Calculated properties

- Mo3Ge2Si4 (space group No. 139), (110) surface plane, 9.1 Å thick layer: DFT-r2SCAN average DOS within approximately ±0.2 eV of the Fermi level 0.437 states/eV per atom
- AuCu5 intermetallic (space group No. 189), neutral Cu vacancy (V(Cu)) (next to 3 Au and 9 Cu), 36-atom host supercell, Cu-rich regime: DFT-PBEsol (remark: doubtful) ΔEf 0.89 eV
- PdCl2, neutral Cl vacancy in a sheet, 36-atom cell: HISS ionization potential (IP) 7.46 eV
- PbSnS2 (space group C2/m), (010) surface, 16.4 Å film: TASK (remark: doubtful: the cells may differ in a second way, such as a distortion that only some of them made, so their differences needn't come from the stated change) electron affinity 2.63 eV
- V7Sn (space group I4/mmm), (100) surface, 4.3 Å film: DFT-HSE06 work function 4.23 eV
- MgHfCuZn intermetallic (space group No. 216): DFT-HSE06 theoretical Eg 0.00 eV
- Ti2In intermetallic (space group No. 63): optPBE-vdW average DOS within approximately ±0.4 eV of the Fermi level 1.157 states/eV per atom
- zinc lead fluoride (ZnPbF6) (space group No. 148), (11-20) surface plane, 13.1 Å thick layer: vdW-DF2 (remark: doubtful: it includes the strain energy of another functional's geometry) surface energy per unit area 0.57 J m⁻²
- barium hafnium tin oxide (Ba3HfSn2O9) (space group No. 164): DFT-HSE06 theoretical widest band gap in the vicinity of the Fermi level 4.422 eV, theoretical ε(lowest unoccupied) − ε(highest occupied) 4.422 eV
- Sc2Ir intermetallic (space group No. 227), W-on-Sc substitution (W(Sc)) (6-fold site), 1 out of 16: DFT (LDA) average DOS within approximately ±0.4 eV of the Fermi level 0.828 states/eV per atom
- niobium gallium carbide (Nb2GaC) (space group No. 166), In-on-Ga substitution (In(Ga)), 1 out of 7: vdW-DF3-opt2 average DOS within approximately ±0.4 eV of the Fermi level 0.475 states/eV per atom
- Ru2CoCu intermetallic (space group No. 187): DFT-PBEsol atomic volume 12.3 Å³ per atom